crystal	case	theory	remark	result
amorphous Al2O3 with 7.2 OH per nm²	reaction [C4H4N]* + MoO2Cl2 → Cl* + [C4H4N]MoO2Cl at a full inhibitor layer of pyrrole (bound by pyrrole + OH* → C4H4N* + H2O; 2.7 per nm²), 1.11 nm² cell	optB88-vdW//r²SCAN+rVV10	not checked against measurements; one patch of a glass that a learned potential made; the slab has a lower form	ΔE‡ relative to the separated reactants 0.15 eV; activation barrier from the adsorbed state 1.31 eV; reaction energy to the fully separated products, referenced to the separated reactants 0.34 eV
methyl-terminated amorphous SiO2 with residual OH (2.8 Si-CH3 and 1.4 OH per nm²), a model of SiOCH	reaction [C4H9O3P]H* + Ru(EtCp)(dmpd) → [C4H9O3P]Ru(EtCp)* + Hdmpd (Ru(EtCp)(dmpd) = (2,4-dimethylpentadienyl)(ethylcyclopentadienyl)ruthenium) at a full inhibitor layer of butylphosphonic acid (bound by BuPO3H2 + OH* → PC4H10O3* + H2O; 0.7 per nm²), lateral cell area: 1.45 nm²	rev-vdW-DF2//r²SCAN+rVV10	not checked against measurements; one patch of a glass that a learned potential made; the slab may have a lower form; the top may be a constrained point on the way into the layer	ΔE‡ relative to the separated reactants 0.88 eV
amorphous HfO2 with 6.7 OH per nm²	reaction HfCl4 → HfCl3* + Cl* at a full inhibitor layer of butylamine (bound by BuNH2 + OH* → C4H10N* + H2O; 4.2 per nm²), 1.19 nm² cell	optB88-vdW//r²SCAN+rVV10	not checked against measurements; from a constrained structure, not a true saddle; one patch of a glass that a learned potential made; other bonds change too	ΔE‡ relative to the separated reactants -1.65 eV; ΔETS, inhibited minus uninhibited surface, each at its best site 0.35 eV
bare Cu(111) surface	reaction [C2H3O2]* + HfCp2Cl2 → Cl* + [C2H3O2]Hf(C5H5)2Cl* (HfCp2Cl2 = dichlorobis(cyclopentadienyl)hafnium) at a full inhibitor layer of acetic acid (bound by AcOH → C2H3O2* + ½ H2; 6.7 per nm²), less one molecule per cell,, lateral cell area: 1.48 nm²	r²SCAN+rVV10	not checked against measurements	ΔE‡ relative to the separated reactants 0.46 eV; activation barrier from the adsorbed state 1.14 eV; energy of the adsorbed products relative to the separated reactants -1.14 eV
TiN(100) (clean surface)	reaction MoF6 → MoF6* (between the inhibitors) at a full inhibitor layer of butylphosphonic acid (bound by BuPO3H2 → PC4H10O3* + ½ H2; 5.6 per nm²), less one molecule per cell,, lateral cell area: 1.78 nm²	rev-vdW-DF2//r²SCAN+rVV10	not checked against measurements; the top may be a constrained point on the way into the layer	ΔE‡ relative to the separated reactants -0.77 eV
bare Ru(0001) surface	reaction Hf(NMe2)4 → C8H23HfN4* + H* (by C-H scission; Hf(NMe2)4 = tetrakis(dimethylamido)hafnium) at a full inhibitor layer of aniline (bound by aniline → C6H6N* + ½ H2; 1.9 per nm²), less one molecule per cell,, lateral cell area: 1.57 nm²	rev-vdW-DF2//r²SCAN+rVV10	not checked against measurements	ΔE‡ relative to the separated reactants -1.86 eV; activation barrier from the adsorbed state 0.46 eV; ΔETS, inhibited minus uninhibited surface, each at its best site 0.98 eV; energy of the adsorbed products relative to the separated reactants -2.87 eV
bare W(110)	reaction [C2H6N]* + HfI4 → I* + [C2H6N]HfI3 at a full inhibitor layer of bis(dimethylamino)dimethylsilane (bound by SiMe2(NMe2)2 → SiC4H12N* + C2H6N*; 1.3 per nm²), 1.48 nm² cell	rev-vdW-DF2//r²SCAN+rVV10	not checked against measurements; an unconfirmed saddle	ΔE‡ relative to the separated reactants 0.26 eV; activation barrier from the adsorbed state 0.76 eV
non-crystalline Si3N4 with 4.3 surface NH2 and 4.3 surface NH per square nanometer	reaction [C2H3O2]* + Hf(MeCp)2Me(OMe) → Me* + [C2H3O2]Hf(MeCp)2(OMe) (Hf(MeCp)2Me(OMe) = methoxo(methyl)bis(methylcyclopentadienyl)hafnium) at a full inhibitor layer of acetic acid (bound by AcOH + NH2* → C2H3O2* + NH3; 4.3 per nm²), lateral cell area: 1.16 nm²	r²SCAN+rVV10	not checked against measurements; an unconfirmed saddle; its edge-sharing tetrahedra may be unusually reactive; one patch of a glass that a learned potential made; the slab has a lower form	ΔE‡ relative to the separated reactants 2.00 eV; activation barrier from the adsorbed state 2.85 eV